First-principles data

formula  symmetry  system  functional  result
Ac3AsSe3  R3c  -  r2SCAN  magnetization M 0.0 μ_B/atom
Sc5Ir4Ga (001)  Pmma, no. 51  -  r2SCAN  E_surf 1.4 J m-2
ThZrO4  P2/c  -  r²SCAN0  formation energy per atom -4.0 eV per atom
Nb16InPbSi6C8  P-62m, no. 189  -  r2SCAN  calculated VBM–CBM gap 0.0 eV
LiMg2AlTeSe3  P-3m1  -  r²SCAN+rVV10  magnetization M 0.0 μ_B/atom
Pd6B  C2  -  r2SCAN  formation energy per atom -0.2 eV per atom
Ga3Mo6N4 (0001)  P-6m2, no. 187  -  the study of adsorption in HSE06+D4 (starting from r²SCAN's structures)  HSE06-D4 adsorption energy of CO -0.81 eV
Ni6SnSb (102)  P4/mmm, no. 123  nonmagnetic calculation  r2SCAN  E_surf 1.5 J m-2
ScSeS  C2/m, no. 12  -  r2SCAN  mass per unit volume 4.01 g/cm³; energy relative to competing phases 128 meV atom⁻¹; E_coh 4.81 eV per atom
Ni3Al2Sb2  R-3m, no. 166  -  PBEsol  magnetization M 0.0 μ_B/atom
KBa3CuTe4  R3m  -  r2SCAN  magnetization M 0.0 μ_B/atom
BeAl2GeAs4 (103)  I-42m, no. 121  -  r2SCAN  E_surf 1.0 J m-2
TaNbPb  P4/nmm, no. 129  -  r2SCAN  weighted surface energy of the Wulff shape 0.48 J m-2; relative area of the most exposed facet family in the Wulff construction 75 %; flatness of the Wulff polyhedron 6.14; elongation of the Wulff polyhedron 1; sphericity of the equilibrium crystal shape 0.56; ΔEf (5 nm particle) 0.293 eV per atom
Na6Ca(SO4)4  P2_1/c, no. 14  -  r²SCAN+rVV10  mass per unit volume 2.75 g/cm³; energy relative to competing phases 9 meV atom⁻¹; E_coh 4.56 eV per atom
Ti5Ga2  P21/m  (21-3) surface  PBEsol  work function 4.2 eV
CuNbO3  C2/c, no. 15  -  r2SCAN  rigidity modulus 24 GPa; elastic modulus (E) 65 GPa
Ca3GeSe2S2  R-3m  -  G0W0 with spin-orbit coupling  calculated VBM–CBM gap 2.7 eV
Be4Nb4N7  P63/m  -  HSE06  calculated VBM–CBM gap 0.7 eV
BaRu2Ga9  P6/mmm, no. 191  -  r2SCAN  calculated VBM–CBM gap 0.0 eV
Ca2Mn2N3  C2/m, no. 12  neutral vacant nitrogen site  r2SCAN  vacancy-induced change in total magnetic moment 0.74 μB
B2 TiTc (211)  -  -  r2SCAN  E_surf 2.8 J m-2
Ca4ZrN4  C2/c, no. 15  -  r²SCANh  calculated smallest valence-to-conduction band separation at the same k-point 2.59 eV; calculated E_gap with SO coupling 2.43 eV; mass per unit volume 3.43 g/cm³; energy relative to competing phases 57 meV atom⁻¹
Ni30OsSi9  I4/m, no. 87  -  r2SCAN  bulk modulus B 243 GPa
La3CuO3Se2  P4/nmm, no. 129  -  the study of doping limits (r²SCAN, against HSE06's band edges)  p-type Fermi level limit above Ev -0.56 eV; n-type doping limit below the conduction band minimum 1.99 eV